CeV₂O₆(IO₃) (space group Pbcm, orthorhombic) by r²SCAN -> E(VB) − E(VB−1) in the spin channel of the valence-band maximum 0.00 eV, energy offset to the valence-band maximum of the other spin channel 0.01 eV
Li4Ce3USe8 (space group R-3m) by r²SCAN -> μ_0M 0.17 T
Ca₂CoNi₃Ge₄ (space group P-4m2, tetragonal) by r²SCAN -> nearest-neighbour Co–Ge distance 2.37 Å, nearest-neighbour Ni–Ge distance 2.37 Å, nearest-neighbour Ca–Ge distance 3.11 Å
KBi2 (space group Fd-3m) by r2SCAN+rVV10 -> colour parameter L* 95, a* value 0.00, b* 6, chroma C* 6
Ba2Sc2O5 (space group C2/c) by r2SCAN shifted to the HSE06 gap -> energy at which direct absorption first reaches 1 per micrometre 4.87 eV, computed offset of the absorption onset above the band gap 0.13 eV, energy at which direct absorption first reaches 10 per micrometre 5.78 eV, linear absorption coefficient (direct transitions, 589 nm) 0.00 per μm, ideal solar cell efficiency for a 0.5 μm thick absorber with direct absorption only 0.0 %
RhIr2Si2 (space group P-3m1) by r²SCAN -> electric field gradient V_zz at Rh -4.36 ×10²¹ V/m², Rh-site field-gradient asymmetry parameter 0.00, electric field gradient V_zz at Si 2.09 ×10²¹ V/m², Si-site field-gradient asymmetry parameter 0.00
YNi₁₂B₆ (space group R-3m, rhombohedral) by r²SCAN -> colour parameter L* 78, a* value 0.00, b* 7, chroma C* 7
NbAu (space group P4/mmm, tetragonal) by r²SCAN -> plasma energy ħω_p 6.80 eV, Fermi-surface rms average of v_F 6.42 ×10⁵ m/s, ρ_0λ product 7.35 ×10⁻¹⁶ Ω m², minimum plasma frequency 5.50 eV, ω_p,max 7.37 eV, resistivity–mean free path product along the best axis 6.04 ×10⁻¹⁶ Ω m²
CsTlHg2Se4 (space group I222) by r2SCAN+rVV10 -> second-order elastic constant C44 5.2 GPa, second-order elastic constant C55 9.0 GPa, second-order elastic constant C66 13.7 GPa
CaAgP (space group P2₁/m, monoclinic) by r²SCAN -> formation energy per atom -0.87 eV/atom
Sc2PdCu2 (space group I4/mmm) by r²SCAN -> Cu–Cu nearest-neighbor distance 2.63 Å, nearest-neighbour Sc–Cu distance 2.67 Å, nearest-neighbour Sc–Pd distance 2.84 Å
C₈H₅NO₈U (space group C2/c, monoclinic) by r2SCAN+rVV10 -> nearest-neighbour N–H distance 1.03 Å, nearest-neighbour H–C distance 1.08 Å, nearest-neighbour C–O distance 1.25 Å, C–C nearest-neighbor distance 1.38 Å, nearest-neighbour U–O distance 1.78 Å
Sm2Mo3O12 (space group C2/c) by r²SCAN -> second-order elastic constant C44 20.3 GPa, second-order elastic constant C55 29.0 GPa, second-order elastic constant C66 39.7 GPa, second-order elastic constant C15 -0.5 GPa, second-order elastic constant C25 3.2 GPa, second-order elastic constant C35 -5.0 GPa
Rh(NH₃)₃Cl₃ (space group P2₁/m, monoclinic) by r2SCAN+rVV10 -> energy above the hull (EAH) 0.0 meV/atom, cohesive energy 3.49 eV/atom, volumetric mass density 2.54 g/cm³
CaRhGa (space group P4/nmm, tetragonal) by r²SCAN -> electric field gradient V_zz at Ca -1.33 ×10²¹ V/m², Ca-site field-gradient asymmetry parameter 0.00, Ca quadrupolar coupling constant C_Q (absolute value) 1.31 MHz, highest zero-field quadrupole resonance frequency of the Ca nuclei 0.281 MHz, electric field gradient V_zz at Rh 6.95 ×10²¹ V/m², Rh-site field-gradient asymmetry parameter 0.00
MgVBO₄ (space group Cmcm, orthorhombic) by r2SCAN+U -> nearest-neighbour B–O distance 1.44 Å, nearest-neighbour V–O distance 1.94 Å, nearest-neighbour Mg–O distance 1.97 Å
LaIr₅Si₂ (space group Immm, orthorhombic) by r²SCAN (remark: metallic, and in good metals electrons carry most of the heat) -> bulk-to-shear modulus ratio 2.56, longitudinal wave velocity 4.85 km/s, transverse elastic wave velocity v_t 2.46 km/s, average speed of sound 2.76 km/s, Debye temperature θ_D 324 K, minimum lattice contribution to the thermal conductivity 0.85 W/mK
La₄Zn₃Ga (space group R-3m, rhombohedral) by r²SCAN -> rigidity modulus 26.1 GPa, Young's modulus E 66.6 GPa, Poisson's ratio ν 0.28, volumetric mass density 6.42 g/cm³, bulk modulus −V(∂P/∂V) 49.9 GPa, A^U 0.72
LiTlCe2S4 (space group Cmcm) by r2SCAN+rVV10 -> formation energy per atom -1.85 eV/atom
CsYCdCl₆ (space group P312, trigonal) by r2SCAN+rVV10 -> band center ε_3p − E_VBM of occupied Cl states -1.05 eV
LaMgRu (space group Cmce, orthorhombic) by r²SCAN -> Re(ε) at 633 nm 9.4, imaginary part of the relative permittivity at 633 nm 19
KCaBiF₆ (space group P-6, hexagonal) by r2SCAN shifted to the HSE06 gap with spin–orbit coupling -> long-wavelength limit of the optical refractive index n_∞ 1.67, optical dielectric constant 2.81, index of refraction n for 589 nm light 1.70, static electronic birefringence 0.016, birefringence Δn at 589 nm 0.016, Abbe number 41
TlNpSe₂Cl (space group P2₁/m, monoclinic) by r2SCAN+rVV10 -> m_e*[010] 3.6 mₑ, electron effective mass at 2° from the c axis 18 mₑ, conduction-band effective mass 2° off the bc-plane normal 38 mₑ
Y₉Mg₃C₂ (space group P-3m1, trigonal) by r²SCAN -> plasma energy ħω_p 1.67 eV, Fermi-surface rms average of v_F 1.73 ×10⁵ m/s, ρ_0λ product 36.1 ×10⁻¹⁶ Ω m², minimum plasma frequency 1.54 eV, ω_p,max 1.73 eV, resistivity–mean free path product along the best axis 34.0 ×10⁻¹⁶ Ω m²
Cr₂FeB₂ (space group P4/mbm, tetragonal) by r²SCAN -> maximum integrated spin magnetization within an atomic sphere 2.40 μ_B
K₂H₂P₂O₆·H₂O (space group P2₁/c, monoclinic) by r²SCAN -> formation energy per atom -1.82 eV/atom
CaMgSe₂ (space group R3m, rhombohedral) by r²SCAN -> energy above the hull (EAH) 109 meV/atom, cohesive energy 4.00 eV/atom, volumetric mass density 3.95 g/cm³
Ba₂Pd₄GaSb₃ (space group P-4m2, tetragonal) by r²SCAN -> worst-axis ρ_0λ 40.3 ×10⁻¹⁶ Ω m²
NaAcBe₂H₈ (space group P-3, trigonal) by r2SCAN shifted to the HSE06 gap -> refractive index perpendicular to the c axis at 589 nm 1.87, refractive index along the c axis at 589 nm 1.85
C₈H₈Cl₂N₄ (space group P-1, triclinic) by r2SCAN+rVV10 -> nearest-neighbour C–H distance 1.08 Å, nearest-neighbour C–N distance 1.31 Å, nearest-neighbour C–Cl distance 1.72 Å
UBN (space group Cmcm, orthorhombic) by r²SCAN -> N quadrupolar coupling constant C_Q (absolute value) 0.460 MHz, highest zero-field quadrupole resonance frequency of the N nuclei 0.377 MHz
LiCm₅S₈ (space group I-4, tetragonal) by r²SCAN -> formation energy per atom -2.17 eV/atom